According to PBE, Cd4MnTe5 (space group Imm2) has a net spin moment of 0.50 Bohr magnetons per atom.
At the PBE level, SrFeGe (space group Cmcm) shows a net spin moment of 0.00 Bohr magnetons per atom.
At the PBE+U level, EuAl2Ge2O8 (space group P-3) shows a net spin moment of 0.54 Bohr magnetons per atom.
According to revTPSS, FeCo2Pt (space group P2/m) (+3.38% shear deformation between [010] and [100]) has a net spin moment of 1.65 Bohr magnetons per atom.